Simulation summary

Compound, System, Method, Remark, Result
free pair of neutral boron and hafnium atoms, "lowest electronic state found, head-on collision, by centre-of-mass energy", scalar-relativistic MP2, "not checked against measurements; lacks spin-orbit coupling, which matters here", distance of closest approach (at 3 eV) 1.426 Å; distance of closest approach (at 30 eV) 1.046 Å; distance of closest approach (at 100 eV) 0.816 Å; distance of closest approach (at 300 eV) 0.608 Å
free pair of neutral carbon and molybdenum atoms, "lowest electronic state found, head-on collision, by centre-of-mass energy", scalar-relativistic MP2, not checked against measurements, distance of closest approach (at 1000 eV) 0.4004 Å; distance of closest approach (at 3000 eV) 0.2564 Å
an isolated pair of neutral Sb and Hg atoms, "lowest electronic state found, head-on collision, by centre-of-mass energy", scalar-relativistic LDA, not checked against measurements, distance of closest approach (at 1 eV) 2.188 Å; distance of closest approach (at 3 eV) 2.025 Å; distance of closest approach (at 10 eV) 1.794 Å; distance of closest approach (at 30 eV) 1.554 Å; distance of closest approach (at 100 eV) 1.279 Å; distance of closest approach (at 300 eV) 1.029 Å
an isolated pair of neutral N and Ir atoms, "lowest electronic state found, head-on collision, by centre-of-mass energy", scalar-relativistic PBE0, not checked against measurements, distance of closest approach (at 300 eV) 0.666 Å; distance of closest approach (at 1000 eV) 0.4667 Å; distance of closest approach (at 3000 eV) 0.3146 Å
an isolated pair of neutral He and Mg atoms, "lowest electronic state found, head-on collision, by centre-of-mass energy", scalar-relativistic ωB97M-V, not checked against measurements, distance of closest approach (at 1000 eV) 0.1528 Å; distance of closest approach (at 3000 eV) 0.0743 Å
an isolated pair of neutral Se and Lu atoms, "lowest electronic state found, head-on collision, by centre-of-mass energy", scalar-relativistic Hartree-Fock, not checked against measurements, distance of closest approach (at 1000 eV) 0.669 Å; distance of closest approach (at 3000 eV) 0.4924 Å
free pair of neutral zinc and rhodium atoms, "lowest electronic state found, head-on collision, by centre-of-mass energy", scalar-relativistic ωB97M-V, not checked against measurements, distance of closest approach (at 1000 eV) 0.613 Å; distance of closest approach (at 3000 eV) 0.4418 Å
free pair of neutral germanium and lead atoms, "lowest electronic state found, head-on collision, by centre-of-mass energy", scalar-relativistic LDA, not checked against measurements, distance of closest approach (at 300 eV) 0.931 Å; distance of closest approach (at 1000 eV) 0.691 Å; distance of closest approach (at 3000 eV) 0.507 Å
free pair of neutral sulfur and strontium atoms, "lowest electronic state found, head-on collision, by centre-of-mass energy", scalar-relativistic r2SCAN, not checked against measurements, distance of closest approach (at 1000 eV) 0.529 Å; distance of closest approach (at 3000 eV) 0.3537 Å
free pair of neutral sulfur and silver atoms, "lowest electronic state found, head-on collision, by centre-of-mass energy", scalar-relativistic PBE0, not checked against measurements, distance of closest approach (at 1000 eV) 0.556 Å; distance of closest approach (at 3000 eV) 0.3794 Å
free pair of neutral cobalt and arsenic atoms, "lowest electronic state found, head-on collision, by centre-of-mass energy", scalar-relativistic CCSD(T), "not checked against measurements; less sure, as one determinant describes the pair poorly", distance of closest approach (at 100 eV) 0.997 Å
free pair of neutral manganese and rhodium atoms, "lowest electronic state found, head-on collision, by centre-of-mass energy", scalar-relativistic LDA, not checked against measurements, distance of closest approach (at 1000 eV) 0.598 Å; distance of closest approach (at 3000 eV) 0.4193 Å
free pair of neutral xenon and lutetium atoms, "lowest electronic state found, head-on collision, by centre-of-mass energy", scalar-relativistic LDA, not checked against measurements, distance of closest approach (at 1000 eV) 0.741 Å; distance of closest approach (at 3000 eV) 0.547 Å
free pair of neutral argon and germanium atoms, "lowest electronic state found, head-on collision, by centre-of-mass energy", scalar-relativistic PBE0, not checked against measurements, distance of closest approach (at 1000 eV) 0.518 Å; distance of closest approach (at 3000 eV) 0.3449 Å
free pair of neutral chlorine and zinc atoms, "lowest electronic state found, head-on collision, by centre-of-mass energy", scalar-relativistic Hartree-Fock, not checked against measurements, distance of closest approach (at 1000 eV) 0.4987 Å; distance of closest approach (at 3000 eV) 0.3311 Å
free pair of neutral cobalt and rubidium atoms, "lowest electronic state found, head-on collision, by centre-of-mass energy", scalar-relativistic LDA, not checked against measurements, distance of closest approach (at 1000 eV) 0.581 Å; distance of closest approach (at 3000 eV) 0.4033 Å
free pair of neutral selenium and mercury atoms, "lowest electronic state found, head-on collision, by centre-of-mass energy", scalar-relativistic MP2, not checked against measurements, distance of closest approach (at 1 eV) 2.019 Å; distance of closest approach (at 3 eV) 1.877 Å; distance of closest approach (at 10 eV) 1.668 Å; distance of closest approach (at 30 eV) 1.440 Å; distance of closest approach (at 100 eV) 1.175 Å; distance of closest approach (at 300 eV) 0.942 Å
free pair of neutral calcium and tungsten atoms, "lowest electronic state found, head-on collision, by centre-of-mass energy", scalar-relativistic r2SCAN, "not checked against measurements; lacks spin-orbit coupling, which matters here", distance of closest approach (at 1 eV) 2.053 Å; distance of closest approach (at 3 eV) 1.834 Å; distance of closest approach (at 10 eV) 1.580 Å; distance of closest approach (at 30 eV) 1.349 Å; distance of closest approach (at 100 eV) 1.074 Å
free pair of neutral argon and iron atoms, "lowest electronic state found, head-on collision, by centre-of-mass energy", scalar-relativistic CCSD(T), "not checked against measurements; less sure, as one determinant describes the pair poorly", distance of closest approach (at 1 eV) 2.266 Å; distance of closest approach (at 10 eV) 1.504 Å
free pair of neutral barium and lutetium atoms, "lowest electronic state found, head-on collision, by centre-of-mass energy", scalar-relativistic PBE0, not checked against measurements, distance of closest approach (at 1000 eV) 0.745 Å; distance of closest approach (at 3000 eV) 0.551 Å
free pair of neutral lithium and fluorine atoms, "lowest electronic state found, head-on collision, by centre-of-mass energy", scalar-relativistic CCSD(T), not checked against measurements, distance of closest approach (at 1 eV) 1.026 Å; distance of closest approach (at 3 eV) 0.984 Å; distance of closest approach (at 10 eV) 0.881 Å; distance of closest approach (at 30 eV) 0.720 Å; distance of closest approach (at 100 eV) 0.4594 Å; distance of closest approach (at 300 eV) 0.2936 Å
free pair of neutral oxygen and sodium atoms, "lowest electronic state found, head-on collision, by centre-of-mass energy", scalar-relativistic r2SCAN, not checked against measurements, distance of closest approach (at 1 eV) 1.414 Å; distance of closest approach (at 3 eV) 1.334 Å; distance of closest approach (at 10 eV) 1.168 Å; distance of closest approach (at 30 eV) 0.907 Å; distance of closest approach (at 100 eV) 0.648 Å; distance of closest approach (at 300 eV) 0.4648 Å
Zn + Zn system (two neutral atoms in free space), "lowest electronic state found, head-on collision, by centre-of-mass energy", scalar-relativistic r2SCAN, not checked against measurements, distance of closest approach (at 1000 eV) 0.554 Å; distance of closest approach (at 3000 eV) 0.3894 Å
free pair of neutral technetium and tin atoms, "lowest electronic state found, head-on collision, by centre-of-mass energy", scalar-relativistic CCSD(T), not checked against measurements, distance of closest approach (at 10 eV) 1.733 Å; distance of closest approach (at 30 eV) 1.503 Å; distance of closest approach (at 100 eV) 1.212 Å